Simulation summary

amorphous phase of InGaZnO₄ (3 K/ps quench), Zn atom (neighbours O at 1.90, 1.90, 2.04 and 2.13 Å; nearest metal Ga at 2.91 Å), pristine structure from quench run 5 by r2SCAN meta-GGA (remark: not checked against measurements; a learned potential made the glass) → ΔEB(Zn 1s, initial state) with respect to the pristine-film Zn average 0.09 eV